Simulation summary

gallium nitride, substitutional zinc impurity at the gallium site next to a substitutional magnesium impurity at the gallium site, charge 0, spin 1, about Cs symmetry, nucleus: N with 3 Ga at 1.92 to 1.94 Å and 1 Zn at 2.01 Å, 3.22 Å from the atom with the most spin, mean of 2 alike
functional: HSE06
remark: probably depends on the cell's size
principal component of A(¹⁴N) with the smallest absolute value: -0.48 MHz
nitrogen-14 hyperfine interaction tensor eigenvalue with the middle absolute value: 0.89 MHz
¹⁴N HFC tensor principal value of greatest magnitude: 10.0 MHz
core polarisation term of the ¹⁴N isotropic HFCC: -4.01 MHz